Relaxed structures from a DFT study of these cases:
- the sublimation Au3(C5HF6N2)3(s) → Au3(C5HF6N2)3(g) (C5HF6N2 has SMILES FC(F)(F)c1cc(C(F)(F)F)[n-]n1); molecular crystal
- the sublimation 1/3 Au3(C5HF6N2)3(s) → AuC5F6HN2(g) (C5HF6N2 has SMILES FC(F)(F)c1cc(C(F)(F)F)[n-]n1); molecular crystal
- solid Au3(C5HF6N2)3 (C5HF6N2 has SMILES FC(F)(F)c1cc(C(F)(F)F)[n-]n1); molecular crystal
- gaseous Au3(C5HF6N2)3 (C5HF6N2 has SMILES FC(F)(F)c1cc(C(F)(F)F)[n-]n1)
- gaseous AuC5F6HN2, the monomer of Au3(C5HF6N2)3 (C5HF6N2 has SMILES FC(F)(F)c1cc(C(F)(F)F)[n-]n1)

They can include metastable forms, forms that only their symmetry keeps from distorting, and reference structures, such as a clean host or a free molecule. Many lattices were held, and may come from another functional.

The crystal (Au3(C5HF6N2)3), relaxed in rev-vdW-DF2 with the lattice free:
{"group": "P-1", "cell": {"a": 9.055, "b": 11.796, "c": 12.122, "alpha": 65.83, "beta": 80.56, "gamma": 80.26}, "sites": [["Au", "2i", 0.188, 0.0269, 0.3121], ["Au", "2i", 0.2545, 0.913, 0.606], ["Au", "2i", 0.319, 0.206, 0.4218], ["C", "2i", 0.044, 0.7851, 0.2847], ["C", "2i", 0.0594, 0.6642, 0.5173], ["C", "2i", 0.0769, 0.7674, 0.4079], ["C", "2i", 0.1126, 0.6966, 0.6007], ["C", "2i", 0.1322, 0.6184, 0.7308], ["C", "2i", 0.197, 0.2111, 0.9969], ["C", "2i", 0.2321, 0.2655, 0.0799], ["C", "2i", 0.256, 0.3886, 0.0495], ["C", "2i", 0.2769, 0.3919, 0.1592], ["C", "2i", 0.3075, 0.5024, 0.1787], ["C", "2i", 0.3678, 0.8708, 0.8826], ["C", "2i", 0.3954, 0.9899, 0.7762], ["C", "2i", 0.4333, 0.1834, 0.6563], ["C", "2i", 0.4505, 0.0944, 0.7736], ["C", "2i", 0.4624, 0.3171, 0.6034], ["F", "2i", 0.0158, 0.3161, 0.7084], ["F", "2i", 0.0462, 0.2189, 0.9927], ["F", "2i", 0.0556, 0.5166, 0.772], ["F", "2i", 0.0569, 0.112, 0.7645], ["F", "2i", 0.0825, 0.6819, 0.8048], ["F", "2i", 0.1706, 0.8004, 0.2042], ["F", "2i", 0.219, 0.8678, 0.9233], ["F", "2i", 0.2403, 0.6092, 0.0975], ["F", "2i", 0.252, 0.0876, 0.0301], ["F", "2i", 0.2554, 0.4968, 0.2929], ["F", "2i", 0.2589, 0.2744, 0.8813], ["F", "2i", 0.2801, 0.5759, 0.7479], ["F", "2i", 0.331, 0.3964, 0.5847], ["F", "2i", 0.4142, 0.7673, 0.8562], ["F", "2i", 0.4426, 0.8584, 0.9768], ["F", "2i", 0.4525, 0.6507, 0.507], ["F", "2i", 0.458, 0.5141, 0.1624], ["F", "2i", 0.4639, 0.6588, 0.3212], ["H", "2i", 0.0149, 0.578, 0.5347], ["H", "2i", 0.2594, 0.4647, 0.9605], ["H", "2i", 0.4943, 0.105, 0.8464], ["N", "2i", 0.1362, 0.8558, 0.4256], ["N", "2i", 0.1584, 0.812, 0.5446], ["N", "2i", 0.238, 0.1993, 0.2006], ["N", "2i", 0.2671, 0.2773, 0.2496], ["N", "2i", 0.3501, 0.0147, 0.6668], ["N", "2i", 0.3734, 0.1341, 0.5929]]}

A free molecule (3 Au, 15 C, 18 F, 3 H and 6 N atoms), relaxed in rev-vdW-DF2:
45
pbc="F F F"
H -2.203 -4.135 3.631
H -3.231 1.944 -4.575
H 5.43 2.183 0.952
F -3.837 -3.458 0.117
F -4.48 -3.858 2.183
F -4.551 -1.812 1.377
F -4.921 0.222 -1.434
F -4.109 -1.42 -2.639
F -5.138 0.258 -3.624
F 1.727 -3.489 3.277
F 0.93 -1.998 4.673
F 0.247 -4.086 4.792
F -1.039 3.423 -5.199
F -0.143 4.017 -3.28
F 0.74 2.375 -4.434
F 3.439 0.162 3.743
F 4.329 -1.332 2.409
F 5.502 0.426 3.024
F 2.716 4.11 -1.26
F 3.681 2.621 -2.549
F 4.894 3.813 -1.154
Au -1.799 -0.667 -0.272
Au 1.08 -0.683 1.457
Au 0.727 1.365 -1.198
C -1.801 -3.379 2.967
C -2.643 1.599 -3.734
C 4.442 1.778 0.769
C -2.436 -2.753 1.898
C -3.006 0.677 -2.756
C -0.529 -2.812 2.988
C -1.349 1.976 -3.383
C 3.781 0.778 1.478
C 3.541 2.139 -0.23
N -1.593 -1.868 1.318
N -1.99 0.517 -1.877
N -0.416 -1.903 1.992
N -0.967 1.319 -2.264
N 2.563 0.558 0.933
N 2.415 1.398 -0.122
C -3.825 -2.967 1.391
C -4.291 -0.068 -2.61
C 0.596 -3.093 3.93
C -0.445 2.947 -4.071
C 4.259 0.007 2.663
C 3.704 3.169 -1.299

A free molecule (3 Au, 15 C, 18 F, 3 H and 6 N atoms), relaxed in rev-vdW-DF2:
45
pbc="F F F"
H 3.968 3.555 2.599
H -2.288 1.462 -5.27
H -1.681 -5.018 2.671
F 3.221 3.769 -1.291
F 1.585 4.85 -0.31
F 3.653 5.118 0.393
F 1.077 3.098 -3.921
F -0.564 4.163 -2.932
F -0.71 3.671 -5.072
F 1.942 0.831 4.659
F 3.567 -0.251 3.661
F 3.962 1.703 4.593
F -2.421 -2.262 -3.898
F -4.05 -1.19 -2.894
F -3.681 -0.864 -5.04
F 0.096 -4.3 4.604
F 1.713 -3.18 3.616
F 0.124 -2.1 4.671
F -2.305 -4.414 -1.204
F -3.888 -3.314 -0.16
F -3.321 -5.329 0.521
Au 0.551 1.645 -0.876
Au 0.758 -0.485 1.722
Au -1.309 -1.16 -0.846
C 3.245 2.905 2.123
C -1.871 1.196 -4.306
C -1.374 -4.101 2.183
C 2.611 3.083 0.896
C -0.94 1.905 -3.551
C 2.735 1.699 2.598
C -2.144 0.066 -3.538
C -0.442 -3.165 2.627
C -1.819 -3.588 0.967
N 1.775 2.046 0.657
N -0.676 1.237 -2.405
N 1.852 1.192 1.708
N -1.419 0.103 -2.397
N -0.342 -2.158 1.73
N -1.191 -2.419 0.706
C 2.764 4.203 -0.08
C -0.282 3.208 -3.865
C 3.049 0.993 3.876
C -3.073 -1.064 -3.839
C 0.374 -3.182 3.878
C -2.832 -4.158 0.029

A free molecule (1 Au, 5 C, 6 F, 1 H and 2 N atoms), relaxed in rev-vdW-DF2:
15
pbc="F F F"
H -0.601 -1.285 -1.271
F -2.035 -2.437 0.761
F -0.681 -2.319 2.49
F -2.403 -0.971 2.363
F 2.52 1.151 -1.774
F 0.734 2.356 -2.169
F 0.87 0.306 -2.961
Au 1.634 2.751 1.035
N -0.03 0.452 1.51
C -0.29 -0.585 -0.504
C -0.599 -0.584 0.866
C 0.514 0.535 -0.66
N 0.639 1.115 0.574
C -1.426 -1.568 1.623
C 1.155 1.082 -1.883
